Simulation summary

r2SCAN + Boltzmann transport with a constant relaxation time predicts that rock-salt SnAs in Fm-3m (r2SCAN structure) (remark: this method missed its lab check on Hall coefficients for a constant mean free path) has an ordinary weak-field Hall coefficient at 295 K (negative if electron-like) of -1.97 ×10⁻¹⁰ m³/C.

LAK + Boltzmann transport with a constant mean free path gives Zr<sub>5</sub>ZnSb<sub>3</sub> in P6<sub>3</sub>/mcm, #193 (relaxed using the r2SCAN functional) (remark: the same calculation in r2SCAN missed its lab check) an ordinary weak-field Hall coefficient at 295 K (negative if electron-like) (field along a) of 8.01 ×10⁻¹⁰ m³/C, an ordinary weak-field Hall coefficient at 295 K (negative if electron-like) (field along c) of -23.5 ×10⁻¹⁰ m³/C and an ordinary weak-field Hall coefficient at 295 K (negative if electron-like) (averaged over directions) of -2.48 ×10⁻¹⁰ m³/C.